DFT results

formula	symmetry	functional	result
SrMg14MnO16	Pmmm	r²SCAN+U	unsigned quadrupole coupling constant (QCC) of Mn 66.3 MHz; max. NQR freq. (Mn) 19.3 MHz
RbNd2CuS4	Cmcm	r²SCAN	unsigned quadrupole coupling constant (QCC) of Cu 12.1 MHz; max. NQR freq. (Cu) 6.43 MHz
CoGeAsO6	C2/c	r²SCAN+U	unsigned quadrupole coupling constant (QCC) of Ge 11.9 MHz; max. NQR freq. (Ge) 1.99 MHz; electric field gradient Vzz at As 2.05 ×10²¹ V/m²; ηQ(As) 0.77; unsigned quadrupole coupling constant (QCC) of As 15.4 MHz; max. NQR freq. (As) 8.45 MHz
CsSb4F13	I-4	r²SCAN	unsigned quadrupole coupling constant (QCC) of Sb 491 MHz; max. NQR freq. (Sb) 147 MHz
C7H8FNO2S	P21/c	r²SCAN+rVV10	unsigned quadrupole coupling constant (QCC) of S 7.03 MHz; max. NQR freq. (S) 3.72 MHz; electric field gradient Vzz at F 27.5 ×10²¹ V/m²; ηQ(F) 0.15
C8H16N2O8S2	P2_1/c	r²SCAN+rVV10	unsigned quadrupole coupling constant (QCC) of S 7.78 MHz; max. NQR freq. (S) 3.91 MHz
YbGaAl	P63/mmc	r²SCAN	unsigned quadrupole coupling constant (QCC) of Al 8.72 MHz; max. NQR freq. (Al) 2.62 MHz
Sr2MgRh3Zn4	P-4m2	r²SCAN	unsigned quadrupole coupling constant (QCC) of Mg 7.58 MHz; max. NQR freq. (Mg) 2.27 MHz